{"formula": "tetragonal LiLaW2Se8", "sg": "I-4, tetragonal", "xc": "DFT-PBEsol", "formation energy from the elements [eV/atom]": -0.53}
{"formula": "tetragonal ZrWO5", "sg": "I4mm, tetragonal", "xc": "DFT (r2SCAN)", "remark": "doubtful: it includes the strain energy of another functional's geometry", "formation energy from the elements [eV/atom]": -2.71}
{"formula": "cubic RhCo", "sg": "Fd-3m, cubic", "xc": "DFT-PBE", "remark": "doubtful: it includes the strain energy of another functional's geometry", "formation energy from the elements [eV/atom]": 0.13}
{"formula": "hexagonal TaNb2N3", "sg": "P-6m2, hexagonal", "xc": "MACE-MPA-0 (machine-learned potential)", "formation energy from the elements [eV/atom]": -1.09}
{"formula": "KYZr2O6", "sg": "Amm2", "xc": "DFT (LDA)", "remark": "doubtful: it includes the strain energy of another functional's geometry", "formation energy from the elements [eV/atom]": -3.58}
{"formula": "PbSe", "sg": "F-43m", "experiment": "PbSe (Fm-3m): formation enthalpy = -99.997 kJ/mol", "xc": "rev-vdW-DF2", "formation energy from the elements [eV/atom]": -0.30}
{"formula": "GaP", "experiment": "formation enthalpy = -0.5312 eV/atom (zincblende, 300 K)", "xc": "rSCAN", "formation energy from the elements [eV/atom]": -0.52}
{"formula": "anti-NiAs-type NbN", "experiment": "NbN (hexagonal): formation enthalpy = -56.8 kcal/mol", "xc": "DFT-PBE", "remark": "doubtful: it includes the strain energy of another functional's geometry", "formation energy from the elements [eV/atom]": -1.15}
{"formula": "Mg4SeTe3", "sg": "P3m1", "xc": "PET-OMAD-S (machine-learned potential)", "formation energy from the elements [eV/atom]": -0.91}
{"formula": "LiMgPt4", "sg": "P-6", "xc": "DFT-PBEsol", "formation energy from the elements [eV/atom]": -0.49}
{"formula": "RbCuO", "sg": "I4/mmm", "case": "started as I4/m", "xc": "DFT-PBEsol", "formation energy from the elements [eV/atom]": -0.93}
{"formula": "orthorhombic PtMo3Te8", "sg": "Pmm2, orthorhombic", "xc": "rVV10", "formation energy from the elements [eV/atom]": -0.10}
{"formula": "monoclinic PtRuNi2Si4", "sg": "Pm, monoclinic", "xc": "DFT-PBEsol", "formation energy from the elements [eV/atom]": -0.66}
{"formula": "EuScMn4P4", "sg": "P2/m", "xc": "DFT-PBEsol", "formation energy from the elements [eV/atom]": -0.83}
{"formula": "trigonal TiSn2S4Se2", "sg": "P3m1, trigonal", "xc": "rev-vdW-DF2", "formation energy from the elements [eV/atom]": -0.72}
{"formula": "tetragonal CdSn3Se4", "sg": "P4mm, tetragonal", "xc": "DFT (LDA)", "formation energy from the elements [eV/atom]": -0.18}